{"compound": "rutile HfO2", "system": "[100] axis strained uniaxially by +3.6%", "method": "HSEsol", "calculated Eg [eV]": 5.48, "experiment": "unstrained HfO2 (phase not stated): band gap 5.5 eV"}
{"compound": "Ba2 O9 Sr1 Zr3", "space_group": "#65", "method": "HSEsol", "calculated Eg [eV]": 4.62}